DFT results

DFT-PBEsol run on Cr1 Ni4 (I4/m), (001) surface, film thickness 5.2 Å finished: magnetic moment = 0.30 μB/atom
rigid-ion Morse (force field) run on O8 Sr6 Zr1 (Fm-3m) finished: bulk modulus = 71 GPa
r²SCAN+D3(BJ) run on BaVS3 (barium vanadium trisulfide) (C2221), (110) surface, film thickness 22.9 Å finished: magnetic moment = 0.20 μB/atom
DFT (r2SCAN) run on ordered SnSi0.5Ge0.5Te3 (P31m) finished: density of states within about 0.4 eV of the Fermi level = 0.329 states/eV per atom
DFT-PBEsol run on Ca2 Cl2 Te1 (P-3m1) finished: volume = 27.1 Å³/atom
mBEEF run on Pd2 Pt6 W1 (Immm) finished: computed band gap = 0.00 eV
HSEsol run on ordered Mg0.8Zn0.2Cu (P4/mmm), (110) surface, film thickness 4.4 Å (remark: doubtful) finished: density of states within about 0.2 eV of the Fermi level = 0.370 states/eV per atom
DFT (LDA) run on Na1 P2 S6 Sc1 (Fdd2) finished: computed widest gap near the Fermi level = 2.547 eV, computed gap between filled and empty levels = 2.547 eV
DFT (r2SCAN) run on Ag1 Al1 Cu2 (Pmmn), (100) surface, film thickness 4.3 Å finished: work function = 4.46 eV
MS-B86bl run on FePt2 (I4/mmm) finished: computed band gap = 0.00 eV
hybrid DFT (HSE06) run on Mo4 V5 (I4/mmm) finished: density of states within about 0.4 eV of the Fermi level = 0.818 states/eV per atom
HISS run on Ir1 Mn5 (P-62m), (10-10) surface, film thickness 7.6 Å finished: work function = 4.59 eV
HISS run on AlB2-type hafnium diboride (P6/mmm), hafnium-site rhodium (Rh_Hf), 1 of 8 replaced finished: density of states within about 0.4 eV of the Fermi level = 0.157 states/eV per atom
MS-PBEl run on W4TeS7 (Pm) (remark: doubtful: it includes the strain energy of another functional's geometry) finished: energy of mixing from WTe2 and WS2 in the Pmn21 structure = -12.28 meV/atom
DFT (r2SCAN) run on Al1 Na1 O6 Pb2 (R3) finished: lattice constant a = 5.405 Å, lattice constant c = 14.47 Å
DFT-PBEsol run on Co1 Ni6 Ru1 Si8 (Pm), silicon-site germanium (Ge_Si) (site 7 of 8), 1 of 16 replaced finished: substitution energy = 0.57 eV
r²SCAN+rVV10 run on As3 Ti5 (P63/mcm), neutral arsenic vacancy (V_As), cell size N_atoms = 32 finished: density of states within about 0.4 eV of the Fermi level = 0.815 states/eV per atom
DFT-PBEsol run on thortveitite-type YPS, silicon-site rhodium (Rh_Si), 1 of 6 replaced finished: substitution energy = 9.22 eV
hybrid DFT (HSE06) run on Au3 Ca2 Sn1 Zn4 (P-4m2), neutral boron in an interstitial position (B_i), supercell size: 30 atoms, reference: pure elements (remark: doubtful: it includes the strain energy of another functional's geometry) finished: formation energy = 2.44 eV
hybrid DFT (HSE06) run on Ag1 La2 P4 Pd3 (P-4m2), neutral palladium vacancy (V_Pd) (4-fold site), cell size N_atoms = 40 finished: density of states within about 0.4 eV of the Fermi level = 0.250 states/eV per atom
DFT (LDA) run on Ta2WN3 (P31m), Mo substituting for Ta, 1 in 12 (remark: doubtful: it includes the strain energy of another functional's geometry) finished: substitution energy = 1.93 eV
DFT-PBEsol run on Co1 Cu2 Ru1 Ti4 (P4mm), (110) surface, film thickness 10.8 Å finished: magnetic moment = 0.05 μB/atom
PET-MAD-S 1.6 (machine-learned potential) run on PdAu4In (C2/m) finished: lowest optical phonon at the zone centre (negative if imaginary) = 59.19 cm⁻¹
DFT (LDA) run on Co1 Ga2 Ti1, (001)-oriented film, film thickness ~9 Å, plane indexed on the ordered lattice, Si replacing the outermost Ga atoms finished: density of states within about 0.2 eV of the Fermi level = 0.762 states/eV per atom